Calculated properties

Formula, Space group, Case, Method, Remark, Substitution energy [eV]
monoclinic Ga2Al3BAs6, Pm, "lead replacing gallium (PbGa) (site 2 of 2), 1 in every 4 substituted", DFT-r2SCAN, doubtful, 2.03
Pt2Cu3Al4, P2/m, "Pd substituting for Cu (next to 5 Al, 2 Cu and 3 Pt), 1 in 12", MS-PBEl, doubtful: it includes the strain energy of another functional's geometry, -1.19
orthorhombic TaPd2, Immm, "arsenic replacing palladium (AsPd), 1 in every 18 substituted", DFT-r2SCAN, -, 0.62
monoclinic TeAsI, C2/m, "phosphorus replacing arsenic (PAs), 1 in every 12 substituted", MACE-MPA-0+D3(BJ) (machine-learned potential), -, 0.54